Simulation summary

Formula & Symmetry & System & Theory & Remark & Result \\
\hline
ScAlN2 & R-3m & +3.6% biaxial strain in the (10-10) plane & MACE-MPA-0 (machine-learned potential) & - & E$_{strained}$ − E$_{unstrained}$ 33.30 meV atom⁻¹; ⟨σ$_{∥}$⟩ (tension positive) 13.84 GPa \\
Cd2STe & Cm & +1% biaxial strain in the (010) plane & r2SCAN & - & E$_{strained}$ − E$_{unstrained}$ 1.193 meV atom⁻¹; ⟨σ$_{∥}$⟩ (tension positive) 0.767 GPa \\
ZrHf$_{2}$S$_{6}$ & P$\bar{3}$m1, #164 & +0.75% uniaxial strain along [1-100] & PBE+D3(BJ) & - & E$_{strained}$ − E$_{unstrained}$ 0.511 meV atom⁻¹; axial stress under uniaxial loading (tensile positive) 1.001 GPa \\
W$_{2}$Ta & Fmmm, #69 & +2.4% biaxial strain in the (001) plane & MACE-MPA-0 (machine-learned potential) & - & E$_{strained}$ − E$_{unstrained}$ 25.74 meV atom⁻¹; ⟨σ$_{∥}$⟩ (tension positive) 9.664 GPa \\
ZnMgO$_{2}$ & Cm, #8 & -3% biaxial strain in the (001) plane & rigid-ion Morse (force field) & - & E$_{strained}$ − E$_{unstrained}$ 10.58 meV atom⁻¹; ⟨σ$_{∥}$⟩ (tension positive) -4.807 GPa \\
NbZrHf$_{2}$O$_{8}$ & P$\bar{4}$m2, #115 & +1.5% uniaxial strain along [110] & MACE-MPA-0 (machine-learned potential) & - & E$_{strained}$ − E$_{unstrained}$ 3.285 meV atom⁻¹; axial stress under uniaxial loading (tensile positive) 6.174 GPa \\
MoW$_{2}$Si$_{6}$ & C222, #21 & -0.5% biaxial strain in the (001) plane & LDA & doubtful: it includes the strain energy of another functional's geometry & E$_{strained}$ − E$_{unstrained}$ -0.914 meV atom⁻¹ \\
CV$_{2}$ & P$\bar{3}$m1, #164 & +2.25% biaxial strain in the (0001) plane, other dimensions held & GFN1-xTB (tight binding) & - & E$_{strained}$ − E$_{unstrained}$ 12.74 meV atom⁻¹; ⟨σ$_{∥}$⟩ (tension positive) 6.731 GPa \\
t-HfO$_{2}$ & - & +1% uniaxial strain along [001] & PBE & - & E$_{strained}$ − E$_{unstrained}$ 0.761 meV atom⁻¹; axial stress under uniaxial loading (tensile positive) 2.524 GPa \\
CdMgF$_{4}$ & Cmmm, #65 & +1% biaxial strain in the (001) plane, other dimensions held & PBEsol & - & E$_{strained}$ − E$_{unstrained}$ 1.050 meV atom⁻¹; ⟨σ$_{∥}$⟩ (tension positive) 1.930 GPa \\
Bi$_{2}$Hg$_{3}$S$_{2}$Cl$_{8}$ & C2/m, #12 & -3% biaxial strain in the (001) plane & PBE+D3(BJ) & - & E$_{strained}$ − E$_{unstrained}$ 7.897 meV atom⁻¹; ⟨σ$_{∥}$⟩ (tension positive) -1.612 GPa \\
WCrO6 & P4/mmm & -3% biaxial strain in the (001) plane & MACE-MPA-0 (machine-learned potential) & - & E$_{strained}$ − E$_{unstrained}$ 31.56 meV atom⁻¹; ⟨σ$_{∥}$⟩ (tension positive) -14.40 GPa \\
MoSi$_{4}$C$_{5}$ & P3m1, #156 & +2.4% uniaxial strain along [11-20] & PET-OMAD-S (machine-learned potential) & - & E$_{strained}$ − E$_{unstrained}$ 6.456 meV atom⁻¹; axial stress under uniaxial loading (tensile positive) 7.756 GPa \\
TiSnPb$_{2}$O$_{6}$ & Amm2, #38 & +0.5% biaxial strain in the (001) plane & PET-OMAD-S (machine-learned potential) & - & E$_{strained}$ − E$_{unstrained}$ 0.423 meV atom⁻¹; ⟨σ$_{∥}$⟩ (tension positive) 1.024 GPa \\
AlGa$_{2}$InAs$_{4}$ & Cm, #8 & -1.5% uniaxial strain along [001] & PET-OMat-S (machine-learned potential) & - & E$_{strained}$ − E$_{unstrained}$ 1.551 meV atom⁻¹; axial stress under uniaxial loading (tensile positive) -1.320 GPa \\
Sn$_{4}$CuAg$_{11}$ & Fmm2, #42 & +3% biaxial strain in the (010) plane & PET-OMAD-S (machine-learned potential) & - & E$_{strained}$ − E$_{unstrained}$ 11.29 meV atom⁻¹; ⟨σ$_{∥}$⟩ (tension positive) 3.329 GPa \\
C & - & 2D slab, -0.5% uniaxial strain in its plane, at right angles to a shortest lattice vector & MACE-MPA-0 (machine-learned potential) & - & E$_{strained}$ − E$_{unstrained}$ 0.576 meV atom⁻¹; uniaxial stress (tension positive) -1.424 N/m \\
SnCSi$_{6}$ & P$\bar{4}$2m, #111 & +0.75% uniaxial strain along [001] & GFN1-xTB (tight binding) & - & E$_{strained}$ − E$_{unstrained}$ 0.293 meV atom⁻¹; axial stress under uniaxial loading (tensile positive) 0.585 GPa \\
CSi$_{7}$ & R3, #146 & -0.5% uniaxial strain along [11-20] & MEAM (force field) & - & E$_{strained}$ − E$_{unstrained}$ -19.02 meV atom⁻¹; axial stress under uniaxial loading (tensile positive) -0.019 GPa \\
Pt$_{4}$GeSi$_{3}$ & Pmc2$_{1}$, #26 & +2% uniaxial strain along [010] & PBE & - & E$_{strained}$ − E$_{unstrained}$ 3.038 meV atom⁻¹; axial stress under uniaxial loading (tensile positive) 3.159 GPa \\
Ga$_{5}$AsSb$_{4}$ & R3m, #160 & +2% biaxial strain in the (10-10) plane & PET-MAD-S 1.6 (machine-learned potential) & - & E$_{strained}$ − E$_{unstrained}$ 7.348 meV atom⁻¹; ⟨σ$_{∥}$⟩ (tension positive) 2.058 GPa \\
ZB GaAs & - & +4.5% uniaxial strain along [110] & LDA & - & E$_{strained}$ − E$_{unstrained}$ 14.94 meV atom⁻¹; axial stress under uniaxial loading (tensile positive) 4.563 GPa \\
GeBiSbTe₄ & P2, monoclinic & -2.4% biaxial strain parallel to (001) & PBE & - & E$_{strained}$ − E$_{unstrained}$ 5.658 meV atom⁻¹; ⟨σ$_{∥}$⟩ (tension positive) -1.105 GPa \\
TiGeC2 & P63mc & -0.8% biaxial strain in the (0001) plane & LDA & - & E$_{strained}$ − E$_{unstrained}$ 2.105 meV atom⁻¹; ⟨σ$_{∥}$⟩ (tension positive) -3.234 GPa \\
GeSi$_{3}$O$_{8}$ & Immm, #71 & -1.5% uniaxial strain along [010] & PET-OMat-S (machine-learned potential) & - & E$_{strained}$ − E$_{unstrained}$ 2.850 meV atom⁻¹; axial stress under uniaxial loading (tensile positive) -7.412 GPa \\
In$_{2}$PAs & Pmn2$_{1}$, #31 & +1.5% shear strain between [010] and [001] & PBEsol & - & E$_{strained}$ − E$_{unstrained}$ 0.442 meV atom⁻¹; shearing stress 0.352 GPa \\
Zn$_{4}$Hg$_{4}$S$_{7}$Se & P3m1, #156 & -4.5% uniaxial strain along [0001] & HSE06 & doubtful: it includes the strain energy of another functional's geometry & E$_{strained}$ − E$_{unstrained}$ 7.458 meV atom⁻¹ \\
Ni$_{3}$Fe$_{4}$ & Immm, #71 & -3.6% biaxial strain in the (001) plane & MEAM (force field) & - & E$_{strained}$ − E$_{unstrained}$ 35.11 meV atom⁻¹; ⟨σ$_{∥}$⟩ (tension positive) -13.93 GPa \\
Ti$_{3}$Sr$_{2}$BaO$_{9}$ & P4/mmm, #123 & +1.6% biaxial strain in the (001) plane, other dimensions held & PET-OMat-S (machine-learned potential) & - & E$_{strained}$ − E$_{unstrained}$ 7.559 meV atom⁻¹; ⟨σ$_{∥}$⟩ (tension positive) 5.772 GPa \\
RbBr & Pm$\bar{3}$m, #221 & +2% biaxial strain in the (001) plane & PET-OMat-S+D3(BJ) (machine-learned potential) & - & E$_{strained}$ − E$_{unstrained}$ 3.384 meV atom⁻¹; ⟨σ$_{∥}$⟩ (tension positive) 0.755 GPa \\
InSbSe3 & R3m & -1.5% biaxial strain in the (0001) plane & LDA & - & E$_{strained}$ − E$_{unstrained}$ 3.551 meV atom⁻¹; ⟨σ$_{∥}$⟩ (tension positive) -1.530 GPa \\
Nb$_{2}$Pd$_{3}$Se$_{8}$ & Pbam, #55 & -2% biaxial strain in the (001) plane & PBEsol & - & E$_{strained}$ − E$_{unstrained}$ 3.089 meV atom⁻¹; ⟨σ$_{∥}$⟩ (tension positive) -1.131 GPa \\